DFT results

crystal  symmetry  case  theory  remark  result  experimental value
Ba₃VO₅  No. 123  -  r2SCAN  -  calculated band gap 0.60 eV  -
Ti₂GaN  No. 63  (150) slab  r2SCAN  -  surface energy 1.68 J/m²  -
V2O5  P4/n  (001) surface  r2SCAN+rVV10  -  semilocal electron affinity 7.01 eV; semilocal ionisation energy 8.59 eV  V2O5 (Pmmn): electron affinity 6.46 eV
Na₂Ba₃HgPo₂Te₂  No. 166  -  HSE06  -  calculated band gap 1.79 eV  -
CuAlTeS  No. 24  -  a search for surface states (r2SCAN)  -  calculated part of the gap that surface states fill 0.00 eV; calculated reach of filled surface states into the gap 0.00 eV; calculated reach of empty surface states into the gap 0.00 eV  -
CaAlSnN₃  No. 9  -  HSE06  -  calculated least direct gap 3.21 eV; density 4.49 g/cm³  -
Li₃Ga₃SiTe₄Se₄  No. 3  -  the study of doping limits (r2SCAN+rVV10, against HSE06's band edges)  -  p-type doping limit above the valence-band top 0.88 eV; n-type doping limit below the conduction-band bottom 1.14 eV; lower doping limit 0.88 eV  -
Ca₅Zn₇Mo₆O₃₀  No. 1  -  HSE06  -  calculated least direct gap 3.71 eV; calculated band gap with spin-orbit coupling 3.71 eV  -
La7Sc8ThO24  P-1  (010) surface  r2SCAN  -  surface energy 1.20 J/m²  -
LiAlGeSiN₄  No. 82  Mg_Li  a hydrogen-like model (on r2SCAN's band mass)  a hydrogen-like estimate  dopant donor level below the conduction-band bottom, by HSE06 0.08 eV; defect's deepest level by HSE06, from the nearer band edge 0.08 eV  -
BaSnN2  Cmce  -  r2SCAN+rVV10  -  formation energy -0.46 eV per atom  -
Nb₂O₅  No. 18  -  r2SCAN  -  formation energy -2.85 eV per atom  Nb2O5 (phase not stated): formation enthalpy -455.2 kcal/mol (298 K, combustion calorimetry)
Re₅RuN₂  No. 10  -  r2SCAN  -  volume 12.1 Å³ per atom  -
CoSbTe  No. 14  (100) slab, slab: large  RPBE  -  adsorption energy of Cl by RPBE -0.12 eV  -
Ag2CdO4  I41/amd  -  r2SCAN  -  density 6.47 g/cm³; energy above competing phases 117 meV/atom; cohesive energy 2.95 eV/atom  -
Mo5N9  P-6m2  (0001) surface, slab: large  r2SCAN  -  adsorption energy of F by r2SCAN 1.18 eV  -
B₂As₃S₂  No. 143  -  r2SCAN+rVV10  -  calculated least direct gap 1.23 eV  -
Ni₂Cd₃Ge  No. 227  -  r2SCAN+rVV10  -  net magnetic moment 0.00 μB per atom  -
Zr36Ni11N12I  Pmm2  (001) surface, no spin  r2SCAN  -  surface energy 1.98 J/m²  -
MgBe₂(PO₄)₂  No. 14  -  r2SCAN+U, scaled to measurement  -  energy of Mn²⁺'s emission from r2SCAN+U 1.59 eV  -
Zr₂N₂Te  No. 71  -  r2SCAN  -  formation energy -1.64 eV per atom  -
Nb₄W₂AgBi  No. 63  -  r2SCAN  -  shear modulus 26 GPa; Young's modulus 74 GPa  -
Sc₂Nb₂AlC₂Cl  No. 187  -  r2SCAN  -  shear modulus 96 GPa; Young's modulus 233 GPa  -
Cs3KAu4  P4/mmm  Ca on K's site  derived from the study of a defect (r2SCAN+rVV10, against HSE06's band edges)  -  formation energy of the ionised donor at the conduction-band bottom 0.23 eV  -